Q: What does PET-OMat-S (machine-learned potential) give for Hf$_{3}$Fe$_{4}$Al in #166 (remark: without LO-TO splitting)?
A: The highest optical phonon frequency at Γ is 285 cm^-1.